{"formula": "CsAgTe", "sg": "#194", "xc": "LAK", "formation energy [eV per atom]": -0.81}